Simulation summary

LiNaS4V2 (P-3m1)
functional: DFT (PBEsol)
elastic constant C13: 39.21 GPa
elastic constant C33: 152.7 GPa
elastic constant C44: 50.62 GPa
Poisson's ratio from the Hill-averaged bulk and shear moduli: 0.221
longitudinal acoustic velocity (polycrystalline average): 6.748 km/s
vt (polycrystal): 4.040 km/s

Co5Ge6NiZr (Cmm2), (010) plane strained biaxially by -1%
functional: DFT (r2SCAN)
net magnetic moment μ: 0.06 μB per atom

HfS3Zr (C2/m), +1.6% uniaxial strain parallel to [100]
functional: DFT (r2SCAN)
volume: 20.3 Å3/atom

BaO6SrZr2 (R3m)
functional: rigid-ion Morse (force field)
remark: doubtful
bulk modulus: 181 GPa

CoLa4N4Pd (Cmmm)
functional: DFT (r2SCAN)
enthalpy of formation: -1.32 eV atom⁻¹

Ge4HfPt4Zr2 (Immm), fixed HfZr2Ni4Ge4 cell
functional: PET-OMat-S (machine-learned potential)
shear modulus (VRH average): 92.20 GPa
modulus of elasticity (Hill average): 252.2 GPa
Poisson's ratio from the Hill-averaged bulk and shear moduli: 0.367
longitudinal acoustic velocity (polycrystalline average): 5.557 km/s
vt (polycrystal): 2.543 km/s
θD from the mean sound velocity: 344.8 K

B6Nb4Zr (Cmmm)
functional: DFT (r2SCAN)
electronic DOS in a window of about ±0.4 eV centered on the Fermi energy: 0.202 states/eV per atom

ILi4N (P4/nmm)
functional: rev-vdW-DF2
enthalpy of formation: -0.55 eV atom⁻¹

Au3TeSe3Br (R3m)
functional: hybrid DFT (HSE06)
calculated energy band gap: 1.36 eV

BPt4U (P6/mmm), (11-20) plane strained biaxially by +1%
functional: DFT (LDA)
electronic DOS in a window of about ±0.4 eV centered on the Fermi energy: 1.519 states/eV per atom
spin polarization ratio near the Fermi energy: 75.29 %
max. atomic spin moment ms: 1.984 μB
average in-plane stress (tensile positive): 4.224 GPa

Pd5PtC2 (C2)
functional: r2SCAN+rVV10
enthalpy of formation: 0.16 eV atom⁻¹

Al2AuCo2FeTi2 (P-4m2), (001) plane strained biaxially by +1.5%
functional: SevenNet-l3i5 (machine-learned potential)
remark: doubtful: it relaxed to a cell whose proportions differ from the given one's by over 8%
volume: 13.5 Å3/atom